DFT results

1. YNbSi(100) surface (No. 129), 5.9 Å thick film: HSE workfunction 3.6 eV
2. molybdenum hemicarbide(001) surface (No. 58), 10.5 Å thick film: HISS workfunction 4.6 eV [measured: Mo2C (phase not stated): work function = 4.74 eV]
3. Sc₂PtPd(110) surface (No. 225), 11.5 Å thick film: HSE workfunction 3.6 eV
4. Hf₈Si(100) surface (No. 139), 13.9 Å thick film: HSE workfunction 3.6 eV
5. MgLaPd2Al (P4/nmm), (100) surface, 6.4 Å film: r2SCAN+rVV10 workfunction 3.7 eV
6. MnPt₂Cu₆(100) surface (No. 12), 10.5 Å thick film: r²SCAN (remark: not the ground state) workfunction 4.3 eV
7. Fe3Al5 (P4/mmm), (110) surface, 10.4 Å film: GGA-PBEsol workfunction 4.6 eV
8. BaFe₂Si₂(101) surface (No. 139), 11.4 Å thick film: GGA-PBEsol workfunction 4.1 eV
9. YCuSi(112̄0) surface (No. 194), 8.2 Å thick film: r2SCAN+D3(BJ)-ATM workfunction 3.7 eV
10. MnPd₄Cu₄, (110)-oriented slab, roughly 11 angstroms thick, using the ordered phase's crystallographic axes, outermost copper atoms replaced by silver: GGA-PBEsol workfunction 4.9 eV
11. Y₄ZnAl, (101)-oriented slab, film thickness ~10 Å: MS-PBEl workfunction 2.8 eV
12. HgCd₂(001) surface (No. 139), 4.3 Å thick film: GGA-PBEsol workfunction 4.2 eV